Computed values

TM run on Ca2Ir2Ga in Immm, orthorhombic, (100) facet, 4.0 Å film (remark: doubtful: it includes the strain energy of another functional's geometry) finished: E_surf = 1.39 J/m2
AM05 run on MgY2Au in P4/mmm, tetragonal finished: density of states within about 0.2 eV of the Fermi energy = 0.912 states/eV per atom, Fermi-surface average of vF = 3.107 10⁵ m/s
r²SCAN run on Pb5HgSe6 in C2/m finished: formation enthalpy = -0.57 eV/atom
PBEsol run on Hf4Cu4Sn2Si2As3P in Fmm2 finished: calculated band gap = 0.00 eV
r2SCAN+SOC run on Mg5Au3 in I4/mcm finished: density of states within about 0.4 eV of the Fermi energy = 0.255 states/eV per atom
r2SCANh run on Sr2AsI in R-3m, rhombohedral, Bi_{Sr} center, 1 in 14 finished: calculated largest eigenvalue gap in the neighborhood of the Fermi level = 1.295 eV, calculated E_gap (HOMO-LUMO) = 0.716 eV, M_tot per cell = 1 μB, maximum atom-resolved spin moment = 0.174 μB
HSE06 run on CsGaCl3 in P-1, (010) surface, 6.6 Å film finished: calculated band gap = 5.09 eV
r2SCAN+D3(BJ)-ATM run on Ta5Pt in Cmmm, orthorhombic finished: mean atomic volume = 17.3 Å³ per atom